HSE06 ΔSCF on r²SCAN+rVV10 geometries run on clean (0001) surface of β-Si3N4, O atom (bonded to H and O; donating an H bond to N) of intact adsorbed H2O2, θ = 0.67 nm⁻² (remark: not checked against measurements; the surface is metastable, as it has a lower form; at best metastable, as a reacted form is lower; less sure, as electrons probably drifted into a level that the hole pulls down) finished: O 1s BE shift (ref. O bound to H and O in H2O2 gas) = -2.15 eV
RPBE ΔSCF on r²SCAN+rVV10 geometries run on (111) surface of TiN with a full NH overlayer where the next nitrogen layer would lie, Si atom (in ClH2Si; bonded to 2 H and Cl, and to N of the surface) of the adsorbed product of the step N-H* + SiH2Cl2 → N-SiH2Cl* + HCl, θ = 1.08 nm⁻² (remark: its lab check passed, but had no case like this; an idealized termination; the product may have lower forms) finished: binding energy of the Si 2p3/2 photoemission line (zero at the Fermi level, calibrated using one measured line) = 101.54 eV
optB86b-vdW on r²SCAN geometries run on nickel disilicide (NiSi2) (space group Fm-3m, cubic), Cd in solid solution, rich limits from the elemental reference phases or the onset of spontaneous vacancy formation, neglecting secondary compound phases (remark: not checked against measurements) finished: equilibrium activation energy for diffusion by the interstitial mechanism, relative to its most stable site (Ni-rich limit) = 5.93 eV, equilibrium activation energy for diffusion by the interstitial mechanism, relative to its most stable site (Si-rich limit) = 5.44 eV
harmonic transition-state theory on RPBE//rev-vdW-DF2 run on reaction Ir(MeCp)(cod)* + O* → Ir(cyclo[CCH2CH2CHCHCH2CH2CH])(MeCp)* + OH* on Ir(111) precovered with 5.0 O per nm², 1.61 nm² cell, cod: 1,5-cyclooctadiene (remark: may be too fast, as any rise to the separated fragments isn't counted) finished: common logarithm of the rate constant of the forward reaction in s⁻¹ per site, at 200 °C and unit coverages = -2.9, common logarithm of the rate constant of the forward reaction in s⁻¹ per site, at 300 °C and unit coverages = -0.1, common logarithm of the rate constant of the forward reaction in s⁻¹ per site, at 400 °C and unit coverages = 1.9